DFT results

BaIr12B6 (space group R-3m, rhombohedral) by r²SCAN => plasma frequency 2.82 eV, root-mean-square Fermi velocity 2.43 ×10⁵ m/s, λ × ρ_0 16.6 ×10⁻¹⁶ Ω m², minimum plasma frequency 2.67 eV, largest intraband plasma frequency 3.10 eV, product of bulk resistivity and mean free path (ρ_0λ) along the optimal axis 16.2 ×10⁻¹⁶ Ω m²
ordered Zr0.5Ti1.5Mo (space group P4/mmm, tetragonal) by r²SCAN => plasma frequency 4.55 eV, root-mean-square Fermi velocity 3.00 ×10⁵ m/s, λ × ρ_0 7.67 ×10⁻¹⁶ Ω m², minimum plasma frequency 3.21 eV, largest intraband plasma frequency 5.09 eV, product of bulk resistivity and mean free path (ρ_0λ) along the optimal axis 6.10 ×10⁻¹⁶ Ω m²
Hf2ZrRu (space group P4/mmm, tetragonal) by r²SCAN => plasma frequency 4.79 eV, root-mean-square Fermi velocity 4.65 ×10⁵ m/s, λ × ρ_0 10.4 ×10⁻¹⁶ Ω m², minimum plasma frequency 3.95 eV, largest intraband plasma frequency 5.16 eV, product of bulk resistivity and mean free path (ρ_0λ) along the optimal axis 8.93 ×10⁻¹⁶ Ω m²
YPd4Zn2Al (space group R-3m, rhombohedral) by r²SCAN => plasma frequency 6.03 eV, root-mean-square Fermi velocity 7.83 ×10⁵ m/s, λ × ρ_0 10.9 ×10⁻¹⁶ Ω m², minimum plasma frequency 4.88 eV, largest intraband plasma frequency 6.53 eV, product of bulk resistivity and mean free path (ρ_0λ) along the optimal axis 9.47 ×10⁻¹⁶ Ω m²
Nb5Ru6Pd (space group Immm, orthorhombic) by r²SCAN => plasma frequency 2.47 eV, root-mean-square Fermi velocity 2.17 ×10⁵ m/s, λ × ρ_0 20.2 ×10⁻¹⁶ Ω m², minimum plasma frequency 2.30 eV, largest intraband plasma frequency 2.76 eV, product of bulk resistivity and mean free path (ρ_0λ) along the optimal axis 17.2 ×10⁻¹⁶ Ω m²
BaSr3Ni (space group Pm-3m, cubic) by r²SCAN => plasma frequency 2.63 eV, root-mean-square Fermi velocity 4.24 ×10⁵ m/s, λ × ρ_0 31.6 ×10⁻¹⁶ Ω m², spin polarization of the current -34 %
FeCoP (space group Pnma, orthorhombic) by r²SCAN => plasma frequency 2.27 eV, root-mean-square Fermi velocity 2.94 ×10⁵ m/s, λ × ρ_0 33.0 ×10⁻¹⁶ Ω m², minimum plasma frequency 2.17 eV, largest intraband plasma frequency 2.33 eV, product of bulk resistivity and mean free path (ρ_0λ) along the optimal axis 25.1 ×10⁻¹⁶ Ω m²
LaAuAl (space group Pnma, orthorhombic) by r²SCAN => plasma frequency 3.04 eV, root-mean-square Fermi velocity 3.15 ×10⁵ m/s, λ × ρ_0 18.6 ×10⁻¹⁶ Ω m², minimum plasma frequency 2.81 eV, largest intraband plasma frequency 3.22 eV, product of bulk resistivity and mean free path (ρ_0λ) along the optimal axis 17.2 ×10⁻¹⁶ Ω m²
Ta2NbSe6 (space group C2/m) by r2SCAN+rVV10 => plasma frequency 2.61 eV, root-mean-square Fermi velocity 3.81 ×10⁵ m/s, λ × ρ_0 29.3 ×10⁻¹⁶ Ω m², minimum plasma frequency 1.12 eV, largest intraband plasma frequency 4.04 eV, product of bulk resistivity and mean free path (ρ_0λ) along the optimal axis 13.0 ×10⁻¹⁶ Ω m²
Pd3Au2Al4 (space group C2/m) by r²SCAN => plasma frequency 6.62 eV, root-mean-square Fermi velocity 10.6 ×10⁵ m/s, λ × ρ_0 12.2 ×10⁻¹⁶ Ω m², minimum plasma frequency 5.76 eV, largest intraband plasma frequency 7.04 eV, product of bulk resistivity and mean free path (ρ_0λ) along the optimal axis 11.0 ×10⁻¹⁶ Ω m²
Ba2ZnIn3Ga4 (space group P-4m2) by r²SCAN => plasma frequency 4.00 eV, root-mean-square Fermi velocity 7.18 ×10⁵ m/s, λ × ρ_0 23.5 ×10⁻¹⁶ Ω m², minimum plasma frequency 2.95 eV, largest intraband plasma frequency 4.43 eV, product of bulk resistivity and mean free path (ρ_0λ) along the optimal axis 19.6 ×10⁻¹⁶ Ω m²
Ni5ZnAl4 (space group P4/mmm, tetragonal) by r²SCAN => plasma frequency 6.23 eV, root-mean-square Fermi velocity 6.34 ×10⁵ m/s, λ × ρ_0 8.21 ×10⁻¹⁶ Ω m², minimum plasma frequency 5.94 eV, largest intraband plasma frequency 6.37 eV, product of bulk resistivity and mean free path (ρ_0λ) along the optimal axis 7.73 ×10⁻¹⁶ Ω m²
ordered Hf0.5Ti0.5Ru (space group Fm-3m, cubic) by r²SCAN => plasma frequency 3.19 eV, root-mean-square Fermi velocity 6.41 ×10⁵ m/s, λ × ρ_0 32.9 ×10⁻¹⁶ Ω m²
PdRh5Te8 (space group F-43m) by r²SCAN => plasma frequency 2.29 eV, root-mean-square Fermi velocity 2.86 ×10⁵ m/s, λ × ρ_0 31.4 ×10⁻¹⁶ Ω m²
Sr5Cu3 (space group I4/mcm, tetragonal) by r²SCAN => plasma frequency 2.07 eV, root-mean-square Fermi velocity 3.18 ×10⁵ m/s, λ × ρ_0 38.8 ×10⁻¹⁶ Ω m², minimum plasma frequency 2.02 eV, largest intraband plasma frequency 2.10 eV, product of bulk resistivity and mean free path (ρ_0λ) along the optimal axis 37.8 ×10⁻¹⁶ Ω m²
CuAu3Zn4 (space group R-3m, rhombohedral) by r²SCAN => plasma frequency 8.88 eV, root-mean-square Fermi velocity 14.0 ×10⁵ m/s, λ × ρ_0 8.92 ×10⁻¹⁶ Ω m², minimum plasma frequency 8.50 eV, largest intraband plasma frequency 9.07 eV, product of bulk resistivity and mean free path (ρ_0λ) along the optimal axis 8.54 ×10⁻¹⁶ Ω m²
ThPu2Se3 (space group C2/m, monoclinic) by r2SCAN+rVV10 => plasma frequency 1.18 eV, root-mean-square Fermi velocity 1.56 ×10⁵ m/s, λ × ρ_0 63.0 ×10⁻¹⁶ Ω m², minimum plasma frequency 0.98 eV, largest intraband plasma frequency 1.39 eV, product of bulk resistivity and mean free path (ρ_0λ) along the optimal axis 48.2 ×10⁻¹⁶ Ω m²
CrNi12In3 (space group P4/mmm, tetragonal) by r²SCAN => plasma frequency 2.71 eV, root-mean-square Fermi velocity 2.07 ×10⁵ m/s, λ × ρ_0 19.1 ×10⁻¹⁶ Ω m², minimum plasma frequency 2.20 eV, largest intraband plasma frequency 2.93 eV, product of bulk resistivity and mean free path (ρ_0λ) along the optimal axis 16.3 ×10⁻¹⁶ Ω m²
Zr4Ni2Al5 (space group P2/m, monoclinic) by r²SCAN => plasma frequency 3.11 eV, root-mean-square Fermi velocity 3.71 ×10⁵ m/s, λ × ρ_0 20.4 ×10⁻¹⁶ Ω m², minimum plasma frequency 2.41 eV, largest intraband plasma frequency 3.75 eV, product of bulk resistivity and mean free path (ρ_0λ) along the optimal axis 14.9 ×10⁻¹⁶ Ω m²
CrNi4Ru (space group C2/m, monoclinic) by r²SCAN => plasma frequency 2.77 eV, root-mean-square Fermi velocity 1.72 ×10⁵ m/s, λ × ρ_0 12.6 ×10⁻¹⁶ Ω m², minimum plasma frequency 2.55 eV, largest intraband plasma frequency 3.14 eV, product of bulk resistivity and mean free path (ρ_0λ) along the optimal axis 10.7 ×10⁻¹⁶ Ω m²
Ti4ZnInN2 (space group P-6m2, hexagonal) by r²SCAN => plasma frequency 2.45 eV, root-mean-square Fermi velocity 2.43 ×10⁵ m/s, λ × ρ_0 22.4 ×10⁻¹⁶ Ω m², minimum plasma frequency 1.99 eV, largest intraband plasma frequency 2.65 eV, product of bulk resistivity and mean free path (ρ_0λ) along the optimal axis 19.9 ×10⁻¹⁶ Ω m²
Ti3CTe3 (space group P21/m) by r²SCAN => plasma frequency 2.12 eV, root-mean-square Fermi velocity 3.20 ×10⁵ m/s, λ × ρ_0 38.6 ×10⁻¹⁶ Ω m², minimum plasma frequency 0.43 eV, largest intraband plasma frequency 3.54 eV, product of bulk resistivity and mean free path (ρ_0λ) along the optimal axis 14.6 ×10⁻¹⁶ Ω m²
ScHf3Ge4 (space group Pm) by r²SCAN => plasma frequency 3.44 eV, root-mean-square Fermi velocity 4.40 ×10⁵ m/s, λ × ρ_0 19.4 ×10⁻¹⁶ Ω m², minimum plasma frequency 2.66 eV, largest intraband plasma frequency 4.40 eV, product of bulk resistivity and mean free path (ρ_0λ) along the optimal axis 11.9 ×10⁻¹⁶ Ω m²
GaAl2B28 (space group P1, triclinic) by r²SCAN => plasma frequency 0.45 eV, root-mean-square Fermi velocity 1.59 ×10⁵ m/s, λ × ρ_0 430 ×10⁻¹⁶ Ω m², minimum plasma frequency 0.24 eV, largest intraband plasma frequency 0.59 eV, product of bulk resistivity and mean free path (ρ_0λ) along the optimal axis 270 ×10⁻¹⁶ Ω m²
HfTa4B6 (space group Cmmm, orthorhombic) by r²SCAN => plasma frequency 4.25 eV, root-mean-square Fermi velocity 7.14 ×10⁵ m/s, λ × ρ_0 20.3 ×10⁻¹⁶ Ω m², minimum plasma frequency 4.03 eV, largest intraband plasma frequency 4.63 eV, product of bulk resistivity and mean free path (ρ_0λ) along the optimal axis 16.9 ×10⁻¹⁶ Ω m²
Ba2PdPtCu6 (space group R-3m, rhombohedral) by r²SCAN => plasma frequency 0.86 eV, root-mean-square Fermi velocity 2.82 ×10⁵ m/s, λ × ρ_0 208 ×10⁻¹⁶ Ω m², minimum plasma frequency 0.63 eV, largest intraband plasma frequency 0.96 eV, product of bulk resistivity and mean free path (ρ_0λ) along the optimal axis 173 ×10⁻¹⁶ Ω m²
La2FeZnC (space group P4/mmm, tetragonal) by r²SCAN => plasma frequency 2.58 eV, root-mean-square Fermi velocity 2.82 ×10⁵ m/s, λ × ρ_0 24.6 ×10⁻¹⁶ Ω m², minimum plasma frequency 1.95 eV, largest intraband plasma frequency 2.84 eV, product of bulk resistivity and mean free path (ρ_0λ) along the optimal axis 20.9 ×10⁻¹⁶ Ω m²
TiVPtZn (space group F-43m, cubic) by r²SCAN => plasma frequency 0.37 eV, root-mean-square Fermi velocity 1.96 ×10⁵ m/s, λ × ρ_0 785 ×10⁻¹⁶ Ω m², spin polarization of the current 100 %
La2RhCu3Ge4 (space group P-4m2, tetragonal) by r²SCAN => plasma frequency 4.04 eV, root-mean-square Fermi velocity 4.61 ×10⁵ m/s, λ × ρ_0 15.0 ×10⁻¹⁶ Ω m², minimum plasma frequency 3.33 eV, largest intraband plasma frequency 4.36 eV, product of bulk resistivity and mean free path (ρ_0λ) along the optimal axis 13.0 ×10⁻¹⁶ Ω m²
V2RhIr3 (space group Cmmm, orthorhombic) by r²SCAN => plasma frequency 4.47 eV, root-mean-square Fermi velocity 4.05 ×10⁵ m/s, λ × ρ_0 11.1 ×10⁻¹⁶ Ω m², minimum plasma frequency 3.84 eV, largest intraband plasma frequency 5.01 eV, product of bulk resistivity and mean free path (ρ_0λ) along the optimal axis 9.23 ×10⁻¹⁶ Ω m²
ScZrPtCu (space group F-43m, cubic) by r²SCAN => plasma frequency 3.57 eV, root-mean-square Fermi velocity 3.25 ×10⁵ m/s, λ × ρ_0 13.4 ×10⁻¹⁶ Ω m²
TaNb12Sn3 (space group Pmmm) by r²SCAN => plasma frequency 2.63 eV, root-mean-square Fermi velocity 2.15 ×10⁵ m/s, λ × ρ_0 17.1 ×10⁻¹⁶ Ω m², minimum plasma frequency 2.38 eV, largest intraband plasma frequency 2.82 eV, product of bulk resistivity and mean free path (ρ_0λ) along the optimal axis 14.8 ×10⁻¹⁶ Ω m²